First-principles data

Ti2In [I4/mmm]
functional: PET-OMat-S (machine-learned potential)
V/N: 18.9 A^3/atom

Ta2CuAl5 [P4/mmm]
functional: r²SCAN
V/N: 15.5 A^3/atom